DFT results

We ran r²SCAN+rVV10 on O12PbSr4Zr3 in #229 and found that its ΔEf is -3.18 eV/atom.
We ran r2SCAN on AsGa3P2 in #31 and found that its ΔEf is -0.49 eV/atom.
When Bi2Mg6NP in #225 is calculated with GAM, the ΔEf is -0.05 eV/atom.
When Hf4GaSi in I422 is calculated with HSE06 (remark: doubtful: it includes the strain energy of another functional's geometry), the ΔEf is -0.63 eV/atom.